Calculated properties

RPBE//rev-vdW-DF2 run on reaction RuCp2* → Ru(cyclo[CCHCHCHCH])(Cp)* + H* on Ru(10-15) precovered with 8.9 NH per nm², 1.69 nm² cell (remark: any barrier to entering the layer is left out) finished: energy of the transition state relative to the gas-phase reactant = 1.34 eV
RPBE//rev-vdW-DF2 run on splitting of surface-bound Si2H6 into 2 surface-bound SiH3 fragments on molybdenum(110) with a pre-existing chlorine coverage of 8.9 atoms per nm², 1.12 nm² cell (remark: the layer rearranges into a higher form than its reference, and a lower one may exist; any barrier to entering the layer is left out; only an estimate, as no saddle converged) finished: energy of the transition state relative to the gas-phase reactant = 2.71 eV
RPBE//rev-vdW-DF2 run on reaction Ir(MeCp)(cod)* → Ir(cod)* + (MeCp)* on Ir(111) precovered with 7.4 O per nm², 1.61 nm² cell, cod: 1,5-cyclooctadiene (remark: any barrier to entering the layer is left out; DFT didn't follow the whole path) finished: energy of the transition state relative to the gas-phase reactant = 2.01 eV